First-principles data

Q: What does DFT (PBEsol) give for Na2YBiO4 (space group P2/m)?
A: The vt (polycrystal) is 2.802 km/s and the elastic-constant Debye temperature TD is 381.8 K.

Task: estimate the HSE06+D3 result for BiTeF (space group P3m1) (-0.8% uniaxial strain along [11-20]).
Answer: calculated min. direct gap 1.889 eV, energy relative to the unstrained structure -0.008 meV per atom and longitudinal stress in uniaxial tension (+) or compression (−) -0.442 GPa

Task: estimate the BEEF-vdW result for Na2ThBr6 (space group P-31m).
Answer: lowest q = 0 optical phonon frequency ν_opt (minus sign if imaginary) 50.63 1/cm

Task: estimate the r2SCAN meta-GGA result for low-cristobalite AlPO4 (space group C222_1).
Answer: relative energy vs. the Cmcm polymorph -51.65 meV per atom